First-principles data

| Compound | Method | Remark | Work function of the metal surface exposed by separating the interface [eV] | Rigid work of separation [J/m^2] |
|---|---|---|---|---|
| crystalline TiYC2 electrode on a-ZrO2 | r2SCAN | a learned potential made the glass | 3.923 | 3.740 |
| crystalline HfC electrode on a-ZrO2 | r2SCAN | a learned potential made the glass | 3.835 | 2.382 |